* bare GaAs(110), Ga atom (in C4H10Ga; bonded to 2 C, and to 2 As of the surface) of reacted GaEt3 (split into C4H10Ga (on As) and C2H5 (on Ga)), coverage 0.74 per nm²: r²SCAN+rVV10 (remark: other products may be lower) shortest Ga–C bond 1.97 angstrom, longest Ga–C bond length 1.98 angstrom, shortest Ga–As_surf bond distance 2.54 angstrom, maximum bond length r_max(Ga–As_surf) 2.80 angstrom, z − z(top heavy atom of the adsorbate-free surface) 1.6 angstrom